DFT (PBE) gives trigonal ordered ZrGe₀.₇₅Sn₀.₂₅ in P3m1, no. 156 a density of states within about 0.2 eV of the Fermi level of 0.635 states/eV per atom. MACE-MPA-0 (machine-learned potential) predicts that rhombohedral SnZnO₂ in R3m, no. 160 has a lowest optical phonon at the zone centre (negative if imaginary) of 45.99 cm⁻¹. DFT (PBE) predicts that rhombohedral WMn₄Co₁₀Ge₅ in R3̄m, no. 166 has a volume of 12.1 Å³ per atom. PET-OMat-S (machine-learned potential) predicts that hexagonal HfMn₆Ga₆ in P6/mmm, no. 191 (remark: without LO-TO splitting) has a highest zone-center phonon frequency of 324 cm⁻¹.